DFT results

Within r2SCAN, Ir3Fe (I4/mmm) is found to have a magnitude of the spin polarization at the Fermi level of 1 %. Mo4O11 (Pmc21) was studied in r2SCAN+U, where its magnitude of the spin polarization at the Fermi level equals 5 %. Within r2SCAN, SrZn (Pnma) (remark: the magnetic order is undecided) is found to have a magnitude of the spin polarization at the Fermi level of 3 %.